compound; symmetry; functional; V/N [Å³ per atom]
CdIn2GeSbAs3; Cm; DFT-LDA; 27.4
Ge5Si2C; Cmm2; MACE-MPA-0 (machine-learned potential); 19.0